{"formula": "TiOHCl", "sg": "Pmm2", "xc": "MS2", "density of states within about 0.2 eV of the Fermi energy [states/eV per atom]": 0.377, "mean carrier speed at the Fermi energy [10⁵ m/s]": 2.496, "spin polarisation near the Fermi level [%]": -47.72, "largest local magnetic moment (spin contribution) [Bohr magnetons]": 0.329}
{"formula": "Al₂Cr₃TiC₂", "sg": "No. 156", "xc": "DFT (PBE)", "density of states within about 0.2 eV of the Fermi energy [states/eV per atom]": 0.598}